Simulation summary

W(110) (clean surface), reaction CF3C2H4SH → C3H4F3S* + H* (by C-H scission), supercell area of 1.13 nm² by r²SCAN+rVV10 (remark: not checked against measurements) => reaction energy (from the separated reactants to the adsorbed products, with the surface annealed) -2.77 eV
loss of hydrogen to the surface, cyclo[CH(SiH2)CHCHCHCH]* → cyclo[CH(SiH)CHCHCHCH]* + H*, on Si-terminated C54-TiSi2(111) by r²SCAN+rVV10//rev-vdW-DF2 (remark: not checked against measurements) => reaction energy (each species adsorbed separately) -0.29 eV